Simulation summary

1. O solute at the Σ9 (221)[1-10] STGB in fcc Rh, at interstitial sites, 4.62 atoms nm⁻² of solute: r²SCAN (remark: the solute changed the boundary's structure) smallest distance between an oxygen atom and any rhodium atom 1.91 Å, net Bader charge of the O solute atom -0.85 e, change in grain boundary normal expansion with respect to the clean boundary 0.35 Å